Relaxed structures from a DFT study of interstitial H in amorphous Sn-Zn oxide (Sn:Zn = 2:1)

They can include metastable forms and reference structures, such as a clean host or a free molecule. Learned potentials proposed many of the starting structures, and made any amorphous part.

A periodic cell (HO95Sn38Zn19, charge +1), relaxed in HSE06:
153
Lattice="12.3994 0 0 0 12.3994 0 0 0 12.3994" pbc="T T T"
O 6.241 1.489 0.025
O 1.081 8.995 0.05
O 1.592 5.813 0.096
O 7.661 8.377 0.175
Sn 5.041 12.27 0.167
Zn 9.568 7.598 0.286
O 10.977 11.249 0.257
O 10.337 3.818 0.568
O 8.512 5.907 0.578
O 3.572 10.787 0.592
Zn 0.441 7.194 0.711
O 3.326 1.076 0.831
H 7.631 3.665 0.765
O 3.491 3.792 1.073
O 0.814 3.361 1.182
O 11.144 8.094 1.152
O 8.385 10.777 1.229
Sn 12.004 9.869 1.344
O 8.745 1.349 1.426
O 1.15 11.289 1.46
O 6.005 6.475 1.644
O 3.326 8.277 1.638
O 11.391 1.454 1.656
O 7.415 3.71 1.715
Sn 9.912 12.134 1.763
Sn 2.05 5.023 1.891
Zn 6.806 1.495 1.969
Sn 5.335 4.438 1.965
O 5.766 12.155 2.036
Zn 7.503 9.18 2.073
Zn 9.648 3.001 2.198
Sn 2.549 10.02 2.261
Sn 8.092 5.652 2.545
O 5.526 9.32 2.542
O 0.789 6.361 2.655
Zn 3.431 1.846 2.768
O 3.841 5.614 2.807
O 10.75 10.612 2.831
Sn 0.441 2.277 2.868
O 5.258 2.59 2.922
O 8.29 7.579 2.939
O 0.836 9.175 2.933
Sn 4.614 7.515 3.045
O 1.685 0.829 3.304
O 9.605 4.622 3.263
O 2.007 3.586 3.426
O 9.373 0.164 3.68
O 6.517 5.09 3.673
Sn 5.613 10.944 3.699
O 3.418 11.1 3.704
O 7.622 10.038 3.978
O 11.563 2.695 4.226
Sn 0.917 7.58 4.241
O 3.008 7.922 4.335
Sn 9.49 10.779 4.527
O 6.364 0.135 4.611
O 7.584 2.729 4.634
O 5.763 7.607 4.715
Sn 7.793 8.021 4.849
O 3.756 1.449 4.862
Zn 10.322 5.42 4.858
Sn 2.358 0.063 5.021
Zn 8.885 1.447 5.03
Sn 5.7 1.971 4.995
O 9.645 8.857 5.093
Zn 2.46 4.199 5.216
O 8.477 6.156 5.289
O 11.485 6.979 5.276
Sn 7.195 4.634 5.554
O 1.431 6.072 5.556
O 5.269 10.481 5.695
O 0.675 8.9 5.808
O 5.538 3.639 6.039
Zn 3.25 6.888 5.993
O 10.981 10.895 5.991
O 0.681 0.638 6.167
Sn 11.966 2.477 6.167
O 8.461 11.805 6.16
O 10.309 1.395 6.323
O 11.208 4.42 6.336
O 3.611 5.139 6.39
Zn 5.27 8.652 6.426
Sn 11.144 8.807 6.436
O 1.407 3.201 6.488
O 7.211 8.79 6.587
O 2.492 11.32 6.589
Sn 6.377 11.722 6.768
O 6.283 1.282 6.886
Zn 2.195 9.413 6.93
Sn 0.039 5.828 6.967
O 8.258 3.936 7.114
O 6.393 5.837 7.25
O 3.638 8.2 7.4
Sn 10.046 12.1 7.372
Sn 4.827 4.587 7.811
O 11.611 7.402 7.935
Zn 7.409 2.385 7.988
O 9.89 9.436 7.968
Sn 1.053 12.011 7.953
O 3.739 2.892 8.199
O 12.096 2.408 8.268
O 4.806 11.863 8.291
Sn 7.763 8.982 8.447
O 7.381 11 8.383
Sn 1.682 3.147 8.514
O 1.018 5.077 8.5
O 8.762 7.149 8.468
O 1.198 10.078 8.465
O 9.081 1.23 8.649
Sn 7.869 5.332 8.584
O 11.523 12.053 8.698
O 2.119 1.063 8.831
O 5.785 8.796 8.99
O 6.373 3.916 9.112
Sn 4.225 1.14 9.216
O 4.116 5.759 9.248
Sn 10.502 2.539 9.413
O 9.456 4.284 9.363
Sn 4.042 7.694 9.462
Sn 10.37 8.01 9.515
Zn 7.609 0.062 9.613
O 6.276 1.42 9.653
Zn 4.953 10.546 9.726
O 1.961 7.467 9.892
O 8.669 9.159 10.255
Sn 1.221 9.29 10.386
O 11.591 9.279 10.377
O 3.415 9.459 10.389
O 1.869 3.693 10.482
Zn 1.675 5.644 10.458
O 7.689 5.828 10.572
O 11.455 3.79 10.722
Zn 11.319 11.579 10.726
O 4.259 2.549 10.782
O 0.958 11.29 10.796
O 3.778 12.347 10.904
Sn 6.201 3.041 11.004
O 10.368 6.669 11.046
O 10.692 1.311 11.068
O 8.704 11.948 11.061
O 8.181 3.141 11.415
Sn 9.527 4.82 11.371
O 4.981 7.497 11.373
O 6.046 10.857 11.452
O 1.128 1.461 11.84
Sn 7.931 10.259 11.768
Zn 8.741 1.333 11.865
Sn 2.72 2.724 12
Sn 6.579 6.556 12.064
Sn 2.051 12.072 12.21
Sn 11.795 2.568 12.285
O 5.781 4.597 12.274
Zn 3.953 8.875 12.272

A periodic cell (HO95Sn38Zn19, charge +1), relaxed in r2SCAN:
153
Lattice="12.3994 0 0 0 12.3994 0 0 0 12.3994" pbc="T T T"
O 6.295 1.493 0.015
O 1.726 5.853 0.07
O 7.636 8.365 0.178
O 10.982 11.23 0.246
Sn 5.07 12.267 0.184
Zn 9.621 7.597 0.306
O 10.348 3.806 0.578
O 8.577 5.928 0.579
O 3.579 10.774 0.595
Zn 0.513 7.2 0.68
O 3.348 1.064 0.841
O 3.525 3.771 1.099
O 11.218 8.095 1.123
O 0.821 3.374 1.186
O 8.408 10.758 1.244
O 8.741 1.345 1.382
Sn 12.021 9.89 1.362
O 1.162 11.286 1.451
O 11.465 1.362 1.617
O 6.022 6.482 1.645
O 7.352 3.771 1.747
O 3.282 8.249 1.657
Sn 9.945 12.165 1.771
Sn 2.071 5.008 1.904
Zn 6.812 1.615 1.954
Sn 5.386 4.397 1.989
O 5.811 12.194 2.048
Zn 9.332 3.114 2.055
Zn 7.5 9.174 2.083
Sn 2.583 10.044 2.304
Sn 8.043 5.621 2.549
O 5.506 9.339 2.517
O 0.783 6.367 2.606
Zn 3.414 1.829 2.782
O 3.858 5.602 2.821
Sn 0.398 2.283 2.882
O 8.293 7.567 2.941
O 0.846 9.186 2.926
O 10.762 10.629 2.851
O 5.231 2.554 2.97
Sn 4.636 7.509 3.021
O 1.677 0.84 3.314
O 9.59 4.62 3.274
O 1.982 3.592 3.457
O 9.353 0.201 3.684
Sn 5.635 10.964 3.694
O 3.434 11.152 3.722
O 6.456 5.185 3.759
O 7.613 10.038 3.973
Sn 0.903 7.57 4.217
O 11.49 2.622 4.253
O 3.016 7.948 4.323
Sn 9.469 10.812 4.545
O 7.591 2.756 4.633
O 6.382 0.131 4.652
O 5.766 7.63 4.705
O 3.733 1.494 4.918
Zn 9.059 1.645 4.912
Zn 10.313 5.42 4.852
Sn 7.812 8.013 4.865
Sn 5.705 1.967 5.017
Sn 2.349 0.093 5.054
O 9.648 8.875 5.096
Zn 2.502 4.163 5.236
O 11.479 6.979 5.274
O 8.508 6.17 5.367
O 1.437 6.055 5.515
Sn 7.191 4.648 5.567
O 5.224 10.491 5.686
O 0.679 8.918 5.765
Zn 3.273 6.861 5.911
O 5.515 3.654 6.046
O 11.003 10.923 5.985
O 0.665 0.637 6.195
Sn 11.958 2.468 6.196
O 8.435 11.704 6.214
O 10.283 1.391 6.348
O 11.199 4.418 6.326
Zn 5.24 8.66 6.328
Sn 11.153 8.841 6.44
O 1.407 3.204 6.497
O 3.557 5.148 6.475
O 7.165 8.802 6.599
O 2.508 11.334 6.622
Sn 6.361 11.709 6.781
O 6.23 1.281 6.929
Zn 2.19 9.436 6.856
Sn 0.041 5.833 6.951
O 8.258 3.897 7.114
O 6.392 5.856 7.263
O 3.631 8.221 7.33
Sn 10.019 12.074 7.397
Sn 4.842 4.578 7.842
O 11.64 7.434 7.938
Zn 7.408 2.356 7.996
O 9.881 9.481 7.977
Sn 1.041 12.009 7.99
O 3.741 2.889 8.204
O 12.087 2.4 8.291
O 4.778 11.819 8.303
O 8.784 7.158 8.425
O 1.145 10.032 8.404
Sn 1.679 3.139 8.528
O 1 5.081 8.511
Sn 7.739 8.961 8.46
O 7.305 10.963 8.451
Sn 7.908 5.327 8.563
O 9.056 1.214 8.661
O 11.51 12.05 8.723
O 2.124 1.062 8.86
O 6.394 3.923 9.118
O 5.791 8.706 9.149
Sn 4.25 1.134 9.215
O 9.589 4.413 9.287
O 4.117 5.766 9.297
Sn 3.965 7.712 9.32
Sn 10.462 2.558 9.42
Sn 10.369 8.006 9.514
Zn 7.604 0.044 9.644
O 6.295 1.409 9.655
O 1.917 7.46 9.831
Zn 4.995 10.54 9.763
O 8.664 9.106 10.271
Sn 1.165 9.297 10.324
Zn 1.621 5.639 10.424
O 11.552 9.3 10.413
O 3.422 9.43 10.36
O 1.883 3.71 10.493
O 7.739 5.844 10.556
O 11.477 3.786 10.734
O 0.96 11.306 10.742
Zn 11.271 11.618 10.727
O 4.301 2.551 10.789
O 3.804 12.322 10.905
Sn 6.27 3.052 11.029
O 8.788 11.912 11.025
O 10.718 1.288 11.058
O 10.425 6.678 11.064
O 8.31 3.065 11.155
Sn 9.577 4.814 11.361
O 6.095 10.883 11.441
O 4.789 7.268 11.509
H 4.287 6.446 11.671
Zn 8.75 1.308 11.837
O 1.155 1.46 11.816
Sn 7.973 10.253 11.774
Sn 2.753 2.721 12
Sn 6.697 6.522 12.104
O 5.748 4.652 12.202
Zn 3.561 8.838 12.238
Sn 2.064 12.066 12.186
Sn 11.805 2.537 12.295
O 1.206 8.978 12.385

A periodic cell (HO95Sn38Zn19, charge +1), relaxed in HSE06:
153
Lattice="12.3994 0 0 0 12.3994 0 0 0 12.3994" pbc="T T T"
O 6.265 1.492 0.015
O 1.721 5.847 0.079
O 7.638 8.363 0.164
Sn 5.058 12.264 0.18
Zn 9.634 7.581 0.302
O 10.988 11.233 0.264
O 10.331 3.797 0.553
O 8.572 5.926 0.597
O 3.568 10.784 0.596
Zn 0.54 7.219 0.705
O 3.345 1.063 0.835
O 3.509 3.756 1.091
O 11.232 8.116 1.107
O 0.785 3.389 1.2
O 8.42 10.744 1.228
O 8.739 1.329 1.39
Sn 12.022 9.898 1.38
O 1.165 11.276 1.459
O 11.46 1.367 1.615
O 6.031 6.48 1.659
O 3.304 8.273 1.672
O 7.338 3.782 1.761
Sn 9.939 12.155 1.773
Zn 6.795 1.606 1.943
Sn 2.07 5.001 1.895
Zn 9.309 3.13 2.033
Sn 5.384 4.402 1.988
O 5.8 12.179 2.036
Zn 7.5 9.171 2.081
Sn 2.584 10.047 2.303
O 5.514 9.336 2.547
Sn 8.024 5.625 2.566
O 0.814 6.367 2.624
Zn 3.406 1.866 2.774
O 3.863 5.609 2.778
Sn 0.4 2.282 2.869
O 0.858 9.178 2.927
O 10.759 10.628 2.852
O 5.23 2.569 2.971
Sn 4.634 7.509 3.031
O 8.277 7.564 2.951
O 1.678 0.852 3.311
O 9.576 4.633 3.265
O 1.994 3.589 3.44
O 9.364 0.181 3.685
Sn 5.642 10.97 3.692
O 3.433 11.142 3.72
O 6.449 5.177 3.772
O 7.619 10.044 3.98
Sn 0.911 7.568 4.229
O 11.54 2.657 4.252
O 3.013 7.923 4.326
Sn 9.468 10.801 4.549
O 6.377 0.144 4.632
O 7.578 2.763 4.652
O 5.763 7.633 4.705
Zn 10.309 5.427 4.844
O 3.741 1.49 4.914
Zn 9.013 1.607 4.916
Sn 7.803 8.011 4.864
Sn 2.355 0.104 5.034
Sn 5.704 1.972 5.016
O 9.639 8.869 5.091
Zn 2.488 4.163 5.234
O 11.486 6.981 5.255
O 8.488 6.169 5.358
O 1.431 6.066 5.544
Sn 7.178 4.651 5.583
O 5.256 10.508 5.684
O 0.661 8.906 5.779
Zn 3.267 6.859 5.937
O 10.981 10.903 5.993
O 5.53 3.633 6.077
O 0.673 0.65 6.181
Sn 11.97 2.484 6.186
O 8.452 11.727 6.216
O 10.299 1.412 6.316
O 11.21 4.424 6.323
Zn 5.25 8.678 6.33
O 3.587 5.136 6.444
Sn 11.135 8.811 6.429
O 1.409 3.204 6.509
O 7.178 8.783 6.601
O 2.489 11.342 6.587
Sn 6.376 11.716 6.779
O 6.257 1.271 6.911
Zn 2.176 9.444 6.86
Sn 0.041 5.825 6.959
O 8.245 3.913 7.129
O 6.386 5.838 7.276
O 3.631 8.231 7.327
Sn 10.05 12.124 7.364
Sn 4.832 4.578 7.843
O 11.618 7.402 7.921
Zn 7.395 2.368 8.003
O 9.88 9.409 7.968
Sn 1.053 12.025 7.96
O 3.736 2.893 8.224
O 12.083 2.407 8.282
O 4.787 11.845 8.307
O 1.204 10.079 8.436
O 7.301 10.955 8.432
Sn 1.677 3.134 8.531
O 1.004 5.07 8.506
O 8.75 7.139 8.47
Sn 7.744 8.957 8.457
O 9.087 1.219 8.647
Sn 7.886 5.316 8.584
O 11.527 12.041 8.689
O 2.123 1.063 8.847
O 6.372 3.931 9.135
O 5.789 8.71 9.123
Sn 4.252 1.139 9.225
O 9.557 4.377 9.309
O 4.108 5.789 9.27
Sn 3.968 7.727 9.309
Sn 10.476 2.558 9.424
Sn 10.362 7.991 9.504
Zn 7.615 0.045 9.618
O 6.298 1.419 9.652
O 1.93 7.476 9.831
Zn 5 10.542 9.754
O 8.665 9.13 10.261
Sn 1.174 9.303 10.331
Zn 1.636 5.641 10.423
O 11.573 9.259 10.382
O 3.438 9.423 10.362
O 1.893 3.698 10.488
O 7.725 5.81 10.582
O 11.472 3.773 10.737
Zn 11.298 11.644 10.739
O 4.304 2.548 10.789
O 0.952 11.297 10.787
O 3.793 12.338 10.912
Sn 6.263 3.053 11.037
O 10.393 6.663 11.047
O 8.759 11.919 11.033
O 10.725 1.291 11.054
O 8.284 3.064 11.181
Sn 9.551 4.805 11.36
O 6.088 10.887 11.448
O 4.818 7.254 11.506
H 4.325 6.427 11.637
Zn 8.748 1.308 11.843
O 1.157 1.469 11.847
Sn 7.96 10.254 11.767
Sn 2.76 2.711 11.99
Sn 6.705 6.515 12.126
O 5.743 4.646 12.221
Zn 3.556 8.83 12.238
Sn 2.063 12.071 12.203
Sn 11.799 2.542 12.299
O 1.229 8.981 12.382

A periodic cell (HO95Sn38Zn19, charge +1), relaxed in r2SCAN:
153
Lattice="12.3994 0 0 0 12.3994 0 0 0 12.3994" pbc="T T T"
O 6.211 1.548 0.029
O 1.533 5.788 0.117
O 1.088 8.995 0.06
Sn 5.064 12.278 0.148
O 7.654 8.375 0.189
O 10.947 11.23 0.232
Zn 9.567 7.606 0.316
O 3.584 10.789 0.54
O 10.362 3.821 0.583
O 8.538 5.919 0.55
Zn 0.406 7.196 0.708
O 3.307 1.076 0.84
O 0.894 3.279 1.126
O 3.505 3.839 1.128
O 11.134 8.101 1.18
O 8.339 10.819 1.232
O 8.725 1.353 1.358
Sn 11.993 9.886 1.353
O 1.153 11.314 1.432
O 11.456 1.364 1.628
O 5.995 6.462 1.637
O 3.323 8.253 1.607
O 7.332 3.754 1.757
Sn 9.913 12.16 1.764
Zn 6.806 1.648 1.942
Sn 2.047 5.064 1.948
Zn 9.302 3.134 2.027
Sn 5.353 4.399 1.991
Zn 7.514 9.18 2.074
O 5.676 12.264 2.073
Sn 2.55 10.013 2.227
Sn 8.012 5.631 2.513
O 5.515 9.341 2.481
O 0.762 6.427 2.645
Zn 3.599 1.473 2.791
O 10.736 10.633 2.838
Sn 0.404 2.275 2.895
O 3.836 5.61 2.876
O 8.282 7.565 2.931
O 0.83 9.219 2.941
O 5.234 2.55 2.998
Sn 4.629 7.514 3.034
O 9.559 4.627 3.274
O 1.709 0.87 3.351
O 1.748 3.731 3.504
O 9.333 0.207 3.67
Sn 5.606 10.939 3.691
O 3.408 11.134 3.661
O 6.454 5.183 3.762
O 7.61 10.038 3.955
O 11.429 2.493 4.259
Sn 0.916 7.613 4.253
O 3.015 7.956 4.331
Sn 9.46 10.821 4.543
O 7.654 2.733 4.64
O 6.417 0.079 4.65
O 5.76 7.657 4.717
Zn 9.274 1.772 4.778
Zn 10.325 5.462 4.82
O 3.818 1.344 4.904
Sn 7.808 8.023 4.851
Sn 5.774 1.926 5.017
Sn 2.342 0.031 5.07
O 9.654 8.883 5.087
Zn 2.421 4.235 5.23
O 11.485 6.995 5.295
O 8.525 6.194 5.365
Sn 7.244 4.641 5.537
O 1.452 6.113 5.595
O 5.2 10.453 5.677
O 0.684 8.949 5.795
Zn 3.299 6.877 5.948
O 11.005 10.937 5.978
O 5.614 3.587 6.084
O 0.671 0.609 6.206
Sn 11.978 2.447 6.207
O 8.442 11.653 6.222
O 11.248 4.411 6.263
O 3.656 5.121 6.35
O 10.276 1.409 6.381
Zn 5.258 8.636 6.432
Sn 11.152 8.855 6.442
O 1.435 3.173 6.509
O 7.198 8.845 6.577
O 2.486 11.269 6.635
Sn 6.384 11.656 6.745
Zn 2.21 9.36 6.942
O 6.247 1.229 6.959
Sn 0.022 5.844 6.977
O 8.337 3.929 7.082
O 6.427 5.847 7.242
O 3.64 8.146 7.418
Sn 10.012 12.075 7.391
Sn 4.881 4.566 7.776
Zn 7.473 2.371 7.883
O 11.641 7.445 7.955
O 9.894 9.498 7.984
Sn 1.027 11.948 7.997
O 12.076 2.397 8.301
O 3.746 2.903 8.274
O 4.761 11.765 8.261
O 8.806 7.165 8.43
Sn 7.774 8.973 8.442
O 1.132 9.98 8.439
Sn 1.648 3.127 8.547
O 0.981 5.067 8.534
O 7.299 10.972 8.454
Sn 7.936 5.33 8.55
O 9.02 1.225 8.662
O 11.498 12.041 8.724
O 2.12 1.041 8.812
O 5.797 8.715 8.991
Sn 4.225 1.074 9.126
O 6.45 3.853 9.068
O 9.618 4.424 9.286
O 4.157 5.663 9.279
Sn 10.443 2.552 9.43
Sn 4.042 7.622 9.477
Sn 10.383 8.019 9.533
Zn 7.542 0.082 9.613
O 6.165 1.381 9.746
Zn 5.015 10.465 9.68
O 1.96 7.411 9.921
O 8.668 9.109 10.268
H 3.94 3.603 10.351
Sn 1.227 9.255 10.386
O 11.582 9.305 10.42
O 3.425 9.442 10.367
O 1.917 3.699 10.514
Zn 1.546 5.622 10.499
O 7.734 5.795 10.545
O 11.487 3.758 10.741
O 0.981 11.28 10.708
Zn 11.295 11.523 10.705
O 4.24 2.808 10.838
O 3.779 0.084 10.906
O 10.706 1.252 11.043
Sn 6.351 3.067 11.022
O 8.713 11.907 10.993
O 8.371 3.022 11.132
O 10.436 6.688 11.079
Sn 9.579 4.835 11.363
O 4.982 7.478 11.378
O 6.038 10.849 11.433
Zn 8.791 1.259 11.82
O 1.103 1.415 11.752
Sn 7.941 10.245 11.765
Sn 6.601 6.528 12.044
Sn 2.596 2.733 12.158
O 5.788 4.618 12.197
Sn 2.046 12.058 12.155
Sn 11.768 2.498 12.295
Zn 3.988 8.88 12.258

A periodic cell (HO95Sn38Zn19, charge +1), relaxed in HSE06:
153
Lattice="12.3994 0 0 0 12.3994 0 0 0 12.3994" pbc="T T T"
O 6.182 1.545 0.024
O 1.548 5.787 0.133
O 1.089 9.001 0.062
Sn 5.053 12.276 0.147
O 7.656 8.374 0.174
O 10.958 11.232 0.246
Zn 9.574 7.59 0.309
O 3.574 10.802 0.547
O 10.354 3.817 0.552
O 8.526 5.914 0.561
Zn 0.433 7.209 0.736
O 3.298 1.079 0.835
O 0.885 3.279 1.118
O 3.499 3.823 1.137
O 11.142 8.113 1.167
O 8.36 10.802 1.217
O 8.731 1.339 1.364
Sn 11.999 9.886 1.36
O 1.158 11.306 1.443
O 11.459 1.375 1.62
O 6.001 6.461 1.645
O 3.342 8.282 1.625
O 7.318 3.761 1.768
Sn 9.914 12.149 1.763
Zn 6.796 1.645 1.927
Sn 2.057 5.063 1.948
Zn 9.288 3.152 1.997
Sn 5.353 4.404 1.99
Zn 7.516 9.177 2.071
O 5.676 12.251 2.06
Sn 2.551 10.022 2.232
Sn 7.997 5.634 2.523
O 5.524 9.341 2.511
O 0.794 6.427 2.663
Zn 3.597 1.508 2.783
O 3.847 5.622 2.842
O 10.739 10.632 2.836
Sn 0.411 2.278 2.877
O 8.266 7.561 2.939
O 0.843 9.21 2.942
O 5.237 2.563 3.002
Sn 4.627 7.519 3.047
O 1.718 0.886 3.348
O 9.552 4.643 3.254
O 1.755 3.732 3.486
O 9.353 0.19 3.671
Sn 5.616 10.948 3.689
O 3.411 11.128 3.665
O 6.452 5.175 3.769
O 7.62 10.043 3.961
O 11.472 2.509 4.252
Sn 0.926 7.612 4.265
O 3.016 7.933 4.342
Sn 9.466 10.81 4.542
O 6.413 0.094 4.635
O 7.643 2.746 4.657
O 5.761 7.659 4.715
Zn 9.233 1.741 4.787
Zn 10.319 5.468 4.811
Sn 7.802 8.024 4.849
O 3.825 1.347 4.9
Sn 5.775 1.934 5.015
Sn 2.354 0.045 5.052
O 9.649 8.877 5.081
Zn 2.406 4.235 5.231
O 11.493 6.996 5.28
O 8.506 6.192 5.352
Sn 7.227 4.649 5.552
O 1.446 6.118 5.617
O 5.237 10.47 5.676
O 0.67 8.932 5.812
Zn 3.292 6.869 5.98
O 10.989 10.917 5.983
O 5.621 3.573 6.106
O 0.681 0.621 6.187
Sn 11.99 2.459 6.191
O 8.46 11.666 6.221
O 11.259 4.414 6.256
O 3.672 5.106 6.332
O 10.296 1.423 6.357
Zn 5.266 8.652 6.431
Sn 11.137 8.827 6.432
O 1.436 3.17 6.519
O 7.21 8.821 6.582
O 2.471 11.279 6.599
Sn 6.404 11.669 6.738
O 6.277 1.225 6.939
Zn 2.205 9.37 6.946
Sn 0.02 5.835 6.981
O 8.321 3.95 7.094
O 6.418 5.83 7.253
O 3.646 8.158 7.419
Sn 10.036 12.111 7.361
Sn 4.869 4.564 7.779
Zn 7.463 2.386 7.893
O 11.617 7.413 7.94
O 9.894 9.436 7.975
Sn 1.036 11.963 7.962
O 12.072 2.401 8.287
O 3.738 2.905 8.303
O 4.769 11.792 8.264
Sn 7.776 8.971 8.441
O 7.296 10.966 8.433
Sn 1.641 3.123 8.549
O 0.98 5.055 8.527
O 8.773 7.151 8.471
O 1.19 10.028 8.469
O 9.044 1.23 8.647
Sn 7.914 5.322 8.569
O 11.511 12.028 8.689
O 2.116 1.04 8.801
O 5.801 8.72 8.99
Sn 4.217 1.075 9.146
O 6.427 3.862 9.083
O 9.582 4.385 9.308
O 4.146 5.689 9.251
Sn 10.457 2.547 9.429
Sn 4.052 7.635 9.478
Sn 10.376 8.009 9.522
Zn 7.543 0.084 9.591
O 6.159 1.393 9.741
Zn 5.013 10.472 9.674
O 1.974 7.425 9.928
H 3.911 3.562 10.337
O 8.673 9.137 10.258
Sn 1.238 9.261 10.393
O 11.602 9.277 10.385
O 3.436 9.436 10.376
O 1.926 3.692 10.511
Zn 1.571 5.627 10.5
O 7.716 5.77 10.564
O 11.487 3.739 10.733
Zn 11.32 11.518 10.707
O 0.978 11.267 10.756
O 3.77 0.085 10.913
O 4.228 2.798 10.852
O 10.705 1.254 11.036
Sn 6.332 3.068 11.031
O 8.674 11.915 11.002
O 10.401 6.674 11.057
O 8.335 3.026 11.164
Sn 9.549 4.825 11.359
O 4.999 7.472 11.373
O 6.029 10.849 11.446
Zn 8.79 1.264 11.822
O 1.105 1.417 11.767
Sn 7.927 10.245 11.76
Sn 6.602 6.521 12.059
Sn 2.587 2.736 12.163
O 5.78 4.614 12.213
Sn 2.045 12.064 12.175
Sn 11.764 2.496 12.288
Zn 3.995 8.876 12.262

A periodic cell (HO95Sn38Zn19, charge -1), relaxed in r2SCAN:
153
Lattice="12.3994 0 0 0 12.3994 0 0 0 12.3994" pbc="T T T"
O 6.346 1.459 0.025
O 1.122 9.018 0.026
O 7.497 8.403 0.185
Sn 5.079 12.263 0.198
O 11.081 11.309 0.265
Zn 9.345 7.686 0.397
O 10.32 3.85 0.566
O 8.463 5.94 0.56
O 3.637 10.718 0.594
O 3.383 1.012 0.851
O 10.951 8.294 1.05
O 0.849 3.461 1.181
O 8.494 10.733 1.245
O 3.653 3.633 1.3
O 8.767 1.314 1.387
Sn 1.558 5.597 1.415
Sn 12.071 9.886 1.381
O 1.226 11.283 1.482
O 5.882 6.405 1.64
O 3.339 8.162 1.637
O 11.463 1.479 1.661
O 7.422 3.728 1.742
Sn 10.02 12.178 1.785
Zn 6.853 1.517 1.982
Zn 9.39 3.062 2.048
Sn 5.456 4.307 1.997
O 5.888 12.097 2.035
Zn 7.49 9.2 2.09
Sn 2.611 9.959 2.262
Sn 8.117 5.573 2.53
O 5.508 9.288 2.546
O 0.276 6.28 2.82
Zn 3.384 2.089 2.858
Sn 0.453 2.376 2.928
O 8.283 7.542 2.902
O 0.874 9.154 2.933
O 10.839 10.674 2.889
O 5.361 2.461 3.028
H 3.221 5.188 3.031
Sn 4.661 7.444 3.07
O 1.673 0.836 3.309
O 9.665 4.578 3.26
O 4.132 5.393 3.312
O 2.016 3.497 3.584
O 9.363 0.209 3.685
Sn 5.616 10.919 3.716
O 3.454 11.078 3.705
O 6.594 5.158 3.756
O 7.64 10.02 3.967
Sn 0.868 7.525 4.224
O 11.459 2.529 4.298
O 3.007 7.848 4.303
Sn 9.49 10.825 4.556
O 6.404 0.064 4.676
O 7.705 2.727 4.682
O 5.806 7.612 4.739
Zn 9.335 1.791 4.784
Zn 10.4 5.428 4.794
Sn 7.851 7.995 4.848
Sn 2.385 0.071 5.001
O 3.802 1.444 4.965
Sn 5.792 1.929 5.024
O 9.692 8.881 5.074
Zn 2.522 4.12 5.287
O 8.587 6.17 5.355
O 11.463 6.975 5.371
Sn 7.285 4.625 5.566
O 1.443 6.058 5.58
O 5.248 10.429 5.718
O 0.704 8.896 5.779
O 5.591 3.633 6.033
Zn 3.26 6.846 5.972
O 11.03 10.923 6.015
O 0.694 0.634 6.196
Sn 12.01 2.45 6.244
O 8.471 11.644 6.239
O 11.229 4.386 6.305
O 10.312 1.4 6.395
Zn 5.301 8.601 6.43
Sn 11.18 8.835 6.45
O 3.578 5.113 6.491
O 1.438 3.19 6.59
O 7.246 8.803 6.587
O 2.494 11.297 6.578
Sn 6.385 11.685 6.775
O 6.307 1.258 6.934
Zn 2.228 9.394 6.893
Sn 0.027 5.819 6.965
O 8.334 3.905 7.135
O 6.442 5.833 7.228
O 3.653 8.173 7.381
Sn 10.037 12.088 7.414
Sn 4.889 4.537 7.812
Zn 7.47 2.35 7.973
O 11.648 7.408 7.964
O 9.934 9.466 8.01
Sn 1.061 11.995 7.959
O 3.769 2.862 8.236
O 12.099 2.384 8.346
O 4.787 11.827 8.278
O 8.768 7.164 8.434
O 1.171 10.034 8.43
O 0.958 5.047 8.53
Sn 7.763 8.988 8.464
O 7.347 10.986 8.46
Sn 1.71 3.123 8.611
Sn 7.9 5.326 8.576
O 9.078 1.227 8.694
O 11.532 12.022 8.747
O 2.127 1.035 8.882
O 5.8 8.768 9.003
O 6.441 3.857 9.085
Sn 4.246 1.111 9.249
O 9.605 4.478 9.308
O 4.277 5.723 9.273
Sn 10.455 2.606 9.443
Sn 4.056 7.647 9.447
Sn 10.356 7.974 9.485
Zn 7.618 0.051 9.665
O 6.283 1.374 9.677
Zn 5 10.544 9.731
O 2.016 7.452 9.851
Zn 1.371 5.664 10.348
O 8.701 9.125 10.285
Sn 1.333 9.324 10.357
O 3.457 9.467 10.37
O 11.746 8.906 10.505
O 1.947 3.757 10.56
O 7.683 5.831 10.557
O 11.477 3.818 10.726
O 4.299 2.507 10.839
O 0.97 11.326 10.767
Zn 11.386 11.859 10.8
O 3.819 12.279 10.904
Sn 6.271 3.014 11.016
O 8.807 11.925 11.042
O 10.739 1.349 11.1
O 8.326 3.046 11.115
O 10.301 6.72 11.108
Sn 9.508 4.842 11.386
O 4.925 7.468 11.378
O 6.11 10.893 11.425
Sn 7.98 10.265 11.786
Zn 8.748 1.31 11.854
O 1.192 1.501 11.867
Sn 2.802 2.784 12.126
O 0.584 5.893 12.081
Sn 6.511 6.497 12.056
Zn 12.073 7.515 12.065
O 5.768 4.571 12.204
Sn 2.089 12.089 12.22
Sn 11.847 2.634 12.316
Zn 3.976 8.86 12.283
